Simulation summary

| Crystal | Case | Functional | Remark | Result |
|---|---|---|---|---|
| isolated system of one neutral aluminum atom and one neutral tin atom | lowest state found, a positive value means Sn is the positive end of the dipole | scalar-relativistic r2SCAN | - | μ at 0.2 Å separation -1.28 D; μ at 0.25 Å separation -2.23 D; μ at 0.3 Å separation -0.88 D; μ at 0.35 Å separation -0.61 D; μ at 0.45 Å separation -1.82 D; μ at 0.5 Å separation -1.31 D |
| TiBr4 adsorbed on the Ir(111)(2×2)-O surface with O in fcc hollows at 1/4 ML | coverage 0.98 per nm², reacted: split into TiBr3 (on Ir and O) and Br (on Ir), 1 Br-Ti bond opened | r2SCAN+rVV10 | not checked against measurements; other products may be lower | E_ads for reactive adsorption from the gas phase (negative if exothermic) -3.56 eV |
| borophosphosilicate glass (Si28B6P4O75, B:P:Si = 3:2:14) | reaction P=O + H2O → P(OH)-OH of one molecule with one P=O bond, at one 1.45 Å bond picked as typical, with the attacked P bonded to O at 1.45, O at 1.57, O at 1.57 and O at 1.58 Å, and the double bond's O to P at 1.45 Å, the 2nd of 2 such | transition-state theory on r2SCAN+rVV10 | not checked against measurements; the glass is a bond-switching model; no tunnelling or back reaction | log10 of the pre-exponential factor in s⁻¹ at 25 °C, including the zero-point contribution 13.6; lg k at 400 °C (rate constant k in s⁻¹, reactant molecule already beside the bond) -0.1; log10(r/s⁻¹) for the per-bond rate r at 400 °C and an equilibrium gas pressure of 1 bar -1.5; log10 of the pre-exponential factor in s⁻¹ at 400 °C, including the zero-point contribution 12.6; lg k at 900 °C (rate constant k in s⁻¹, reactant molecule already beside the bond) 5.0; log10(r/s⁻¹) for the per-bond rate r at 900 °C and an equilibrium gas pressure of 1 bar 1.5 |
| Al-substituted β-Ga2O3 (C2/m, Al on Ga sites, Al/(Al+Ga) = 8.33 at.%, 3.2×10²¹ cm⁻³) | ordered neutral dopants, site CN = 6 (O neighbors), undoped-host lattice (r2SCAN), site sym. m, w/o SOC | TASK on r2SCAN geometries | not checked against measurements; another form is close in energy, and other methods may prefer it | shift of the valence band maximum on doping, referenced to the host atomic cores 0.046 eV; Bloch spectral weight of the VB edge 98 %; Al character of the VBM 0.1 %; doping-induced conduction band edge shift (aligned at the host cores) 0.111 eV; spectral weight retained by the conduction band edge 99 %; atom-projected weight of Al at the conduction band edge EC 1.5 % |
| gas-phase dissociative electron attachment e⁻ + Mo(NtBu)(OH) → Mo(OH)⁻ + NtBu | - | ωB97M-V//ωB97X-D3(BJ) | not checked against measurements | thermodynamic threshold energy at 0 K 4.00 eV |
| bare TiN(100) | reaction [C4H9S]* + W(CO)6 → [C4H9S]W(CO)5* + CO at a full inhibitor layer of butanethiol (bound by BuSH → C4H9S* + ½ H2; 5.6 per nm²), less one molecule per cell,, 1.78 nm² cell, gas at 10 Pa | transition-state theory on rev-vdW-DF2//r2SCAN+rVV10 | not checked against measurements; a higher saddle may lie on the way; a structure isn't fully relaxed; an unconfirmed saddle; the reference layer relaxed to a lower form; with estimated vibrations | activation energy of the reaction from the adsorbed state, from the local Arrhenius slope at 250 °C 3.18 eV; log10 of the forward rate constant from the adsorbed state (s⁻¹) at 250 °C -19.8 |
| amorphous InGaZnO4 of low density (5.53 g/cm³) | O atom (bonded to 1 In and 2 Ga; 3.04 Å from the defect) at an O vacancy holding two H (charge 0; as two H on metals; the missing O was bonded to 2 In and 2 Zn; nearest metals In at 2.0 Å, Zn at 2.2 Å, In at 2.3 Å, Zn at 2.5 Å and Zn at 3.5 Å) | r²SCAN | such values missed their lab check; a learned potential made the glass | electric quadrupole coupling constant C_Q of the O-17 nucleus 3.94 MHz; quadrupole asymmetry parameter η 0.39 |
| AlN(0001) slab in which three of every four top aluminum atoms carry NH2 and the fourth carries NH3 | trichloro(cyclopentadienyl)hafnium adsorbed, supercell area of 1.00 nm² | HSE06-D3(BJ)//r2SCAN+rVV10 | not checked against measurements; the polar slab has an unscreened field | molecular adsorption energy, E(surface + molecule) − E(surface) − E(molecule) -0.74 eV |
| amorphous indium-zinc oxide (1:5 In:Zn) | Zn atom (bonded to 4 O at 1.91 to 2.11 Å) (the higher in coupling of 2 such), quenched sample no. 2, free of defects | HSE06 on r2SCAN geometries | such values missed their lab check; a learned potential made the glass; the sign means little, as η is near 1 | nuclear quadrupole coupling constant C_Q of ⁶⁷Zn -20.2 MHz |
| aqueous equilibrium [SbF3(OH)]⁻ + HF ⇌ [SbF4(H2O)]⁻ | - | ωB97M-V/SMD//B3LYP-D4 with 12 explicit outer waters plus a DLPNO-CCSD(T) correction found without them | not checked against measurements, and ωB97M-V/SMD's mean absolute error on binding constants is 1.8 log units | log K at 25 °C 5.2 |
| +2 charged peroxide defect (self-trapped holes) in amorphous indium gallium zinc oxide (In:Ga:Zn = 2:1:2) | on atoms within a few Å of an O site at the top of the valence band, originally bonded to In at 2.06 Å, In at 2.08 Å, Zn at 2.09 Å, Zn at 2.20 Å | HSE06 | a learned potential made the glass; not checked against measurements, and a related check on crystals missed; a single hole may be bound too weakly; one site in one model; a lower form of another sort isn't counted | effective correlation energy U -0.48 eV |
| wurtzite-type AlN with yttrium substituted on 16.7% of the cation sites | (0001) film, -3% biaxial strain, Al40Y8N48 SQS cell, homogeneous polarization switching via the h-BN-like structure | r2SCAN+rVV10 | - | spontaneous polarization Ps (half the switched charge along c) 136.5 μC/cm²; mean distance moved by the anions relative to the cations 1.292 Å; average dynamical charge per anion along the switching path -2.90 e |
| Σ11 (113)[1-10] symmetric tilt grain boundary in fluorite CoSi2 | - | r²SCAN | - | min. Co-Co interatomic distance, d_min 2.54 Å; minimum Co-Si internuclear distance 2.19 Å; min. Si-Si interatomic distance, d_min 2.24 Å |
| the reaction Al(C2H5)(CH3)* → Al(CH3)* + C2H5* on Al-terminated Al3Ti(110) | - | rev-vdW-DF2 | this method missed its lab check; no saddle, as the path falls straight to the products | E_max(proposed path) − E(adsorbed reactant) 0.02 eV |
| gas-phase reaction Ta(NtBu)(OMe)3 → Ta(NtBu)(OMe)2 + OMe | - | a collision-limit estimate on r2SCAN-D4//PBE0-D3(BJ) | not checked against measurements | upper-bound log10 k(p→∞) at 200 °C, with k in s⁻¹ -29.2; upper-bound log10 k(p→∞) at 300 °C, with k in s⁻¹ -20.4; upper-bound log10 k(p→∞) at 400 °C, with k in s⁻¹ -14.3 |
| an intermediate of the gas-phase ligand exchange ZrF4 + BH3 → ZrHF3 + BH2F | singlet, with both the old and the new bonds | ωB97X-D3(BJ) | - | entropy minus the summed entropies of the isolated reactants, all at 1 bar and 298 K -131.9 J/(mol K); length of the extra zirconium-boron bond connecting the two reaction partners 2.40 Å; Mayer bond index of the additional Zr–B bond joining the two reactants 0.31; length of the extra zirconium-hydrogen bond connecting the two reaction partners 2.23 Å; Mayer bond index of the additional Zr–H bond joining the two reactants 0.20; Hirshfeld group charge Q of the atoms originating from the first reactant 0.07 e |
| hydrogenated amorphous silicon carbonitride (SiCN:H) with 39% H (modelled as Si36N22C28H54) | reaction Si-C + H2O → Si-OH + H-C of one molecule with one Si-C bond, at one 1.85 Å bond picked as typical, with the attacked Si bonded to 1 H, 1 N and 2 C, and the leaving C to 1 H and 3 Si at angles of 106°, 110° and 116° to the bond | r2SCAN on r2SCAN+rVV10 geometries | barely checked against measurements; the glass is a bond-switching model; probably about 0.2 eV too low, to judge by coupled cluster on molecules | saddle-point energy (isolated molecule + pristine glass taken as zero) 2.58 eV; activation energy relative to the molecule's lowest-energy state next to the bond 3.06 eV |
| glassy Ga2O3 | O atom (neighbours Ga at 1.82 Å (which has 4 O), Ga at 1.91 Å (5 O), Ga at 1.93 Å (5 O); 2.64 Å from the defect) at an O vacancy (charge +2; the missing O was bonded to 3 Ga; nearest metals Ga at 2.6 Å, Ga at 2.8 Å, Ga at 2.8 Å, Ga at 3.0 Å and Ga at 3.2 Å), broadening width 1 eV, energies corrected to reproduce the experimental peak in ZnO | r2SCAN with half a core hole | such values missed their lab check; a learned potential made the glass | oxygen K-edge photoabsorption onset (defined by σ reaching 0.25 Mb) 532.92 eV; O K-edge XAS centroid (528–548 eV) 539.34 eV; 1st peak energy in O K-XANES (of 3 peaks) 535.4 eV; E_peak (O K-edge XAS, 2nd of 3 peaks) 538.4 eV; O K-edge absorption peak energy (3rd of 3 peaks) 544.8 eV |
| one Au atom on free-standing pristine monolayer GaS | - | RPBE on r2SCAN+rVV10 geometries | not checked against measurements; a trap on the path costs more to leave | activation energy for penetration of the sheet from the site where it lands 1.60 eV |
| orthorhombic Pca21 HfO2 in which Ce occupies 12.5% of the cation sites as a cluster of neighbouring dopants | Hf28Ce4O64 cell at zero stress, coherent polarization reversal via the tetragonal structure | r²SCAN | the same calculation in r2SCAN+rVV10 missed its lab check; real films switch at far lower fields | intrinsic coercive field from the maximum slope of the switching path, forward 14.5 MV/cm; Ec,int from the path's maximum slope, backward direction 14.5 MV/cm |
| attack of aqueous HF on Si(GeH3)3–H (molecular model of SiGe) with Si–H bond rupture | 3 extra explicit H2O, [etchant] = 1 M, associative pathway | B3LYP-D4/C-PCM | this method missed its lab check | Gibbs energy change at 25 °C on going from the structure at the foot of the ωB97M-V barrier to the one at its top 98.6 kJ mol⁻¹ |
| an isolated pair of neutral Y and Te atoms | lowest electronic state found, head-on collision, by centre-of-mass energy | scalar-relativistic CCSD(T) | not checked against measurements | distance of closest approach at 3000 eV 0.496 Å |
| bare Mo(110) versus α-cristobalite SiO2(101) with 4.9 single silanols per nm² | initial uptake of MoOCl4 with no inhibitor, precursor supplied at 10 Pa | transition-state theory on optB88-vdW//r2SCAN+rVV10 (no better than guessing on published processes) | r2SCAN+rVV10 missed its lab check on sticking probabilities; first steps on ideal surfaces, not a film's selectivity; the limits are for a further step that takes 1 s or no time; this approach missed its lab check on selectivity; uptake on Mo(110) may be too high; uptake on hydroxylated cristobalite may be too low | lower limit of log10 of the uptake rate on Mo(110) over that on hydroxylated cristobalite (250 °C) 0.9; lower limit of log10 of the uptake rate on Mo(110) over that on hydroxylated cristobalite (400 °C) 1.6; upper limit of log10 of the uptake rate on Mo(110) over that on hydroxylated cristobalite (250 °C) 2.1; upper limit of log10 of the uptake rate on Mo(110) over that on hydroxylated cristobalite (400 °C) 2.6 |
| (2×2)-O/Ru(0001) (0.25 ML, hcp hollow) | Si atom (in SiH; bonded to H, and to O and 3 Ru of the surface; one of 2 alike) of reacted Si2H6 (split into 2 × SiH2 (on O and Ru) and 2 × H (on Ru)), surface coverage 0.99 nm⁻² | PBEsol ΔSCF on r2SCAN+rVV10 geometries | its lab check passed, but had no case like this; other products may be lower | binding energy of the Si 2p3/2 photoemission line (zero at the Fermi level, calibrated using one measured line) 100.69 eV |
| gas-phase ligand exchange Ti(N(CH3)2)4 + Al(CH3)3 → Ti(N(CH3)2)3(CH3) + Al(N(CH3)2)(CH3)2 | - | transition-state theory with Eckart tunneling on r2SCAN-D4//ωB97X-D3(BJ) | not checked against measurements; overstated, as the saddle lies below the reactants | log10 rate constant (cm3 molecule-1 s-1, 100 °C, high-P limit) -17.6; log10 rate constant (cm3 molecule-1 s-1, 200 °C, high-P limit) -17.2; log10 rate constant (cm3 molecule-1 s-1, 300 °C, high-P limit) -16.9; log10 rate constant (cm3 molecule-1 s-1, 400 °C, high-P limit) -16.6 |
| monoclinic HfO2 | (F_O–N_O) defect complex, charge -1, spin 1/2, on the O site with 4 Hf at a mean 2.20 Å and the O site with 3 Hf at a mean 2.08 Å, about C1 symmetry, nucleus: Hf with 7 O at 2.07 to 2.24 Å, 3.19 Å from the atom with the most spin | HSE06 | hardly checked against measurements for such a metal; the orbital term is left out, and may be large; the isotropic part lacks core polarization | Hf-177 isotropic HFCC -19.0 MHz; ¹⁷⁷Hf anisotropic hyperfine parameter b (A∥ = a + 2b) 6.29 MHz |
| gas-phase dissociation EtPO3H2 → CH3CH2P(O)OH + OH | parent molecule: ethylphosphonic acid | B2GP-PLYP-D3(BJ)//ωB97X-D3(BJ) | not checked against measurements | bond dissociation energy at 0 K 5.03 eV |
| α-quartz SiO2(0001) with a geminal silanol density of 9.7 × 10^14 OH/cm² | etch step (*O)2SiF2 + H2O(g) → (*O)SiF2(OH) + *OH (H2O breaking the Si-O back bond), cell area 1.44 nm² | HSE06-D3(BJ)//r2SCAN+rVV10 | not checked against measurements | ΔE_ads before reaction (negative if bound) -0.67 eV; product energy with respect to the separated reactants -0.23 eV |
| a-Si3N4 with 4.3 NH2/nm² and 4.3 NH/nm² | reaction N-H* + EtI → N-C2H5* + HI (EtI = iodoethane), supercell area of 1.16 nm² | rev-vdW-DF2//r2SCAN+rVV10 | not checked against measurements; its edge-sharing tetrahedra may be unusually reactive; one patch of a glass that a learned potential made; the slab has a lower form | ΔE_rxn (separated reactants → separated products) 0.22 eV |
| perovskite BaSnO3 | stress-free, space group Pm-3m | r2SCAN+rVV10 | not checked against measurements | O-projected weight of the valence band edge 0.99; Sn character of the CBM 0.70; O character of the CBM 0.29 |
| amorphous In-Ga-Zn-O (In:Ga:Zn = 10:1:1) | O atom (neighbours In at 2.09 Å (which has 5 O), In at 2.13 Å (4 O), Zn at 2.17 Å (4 O), In at 2.39 Å (5 O); 1.39 Å from the defect) at an O vacancy (charge +2; the missing O was bonded to 4 In; nearest metals In at 2.1 Å, In at 2.4 Å, In at 2.6 Å, In at 2.6 Å and Zn at 3.4 Å) | r²SCAN | such values missed their lab check; a learned potential made the glass | electric quadrupole coupling constant C_Q of the O-17 nucleus 2.46 MHz; quadrupole asymmetry parameter η 0.50 |
| polar o-phase (Pca21) ZrO2 (011) film with 8 layers of metal ions and vacuum on both sides | polar axis c, with 1 × (O added as a peroxide) on each face per 38 Å² cell, faces named by its polarization as cut | r2SCAN+rVV10 | not checked against measurements; the film left that phase as it relaxed, and what it became depends on the search | Δd_7,8/d_bulk (cation layers counted from the positive-polarization face) -35.4 % |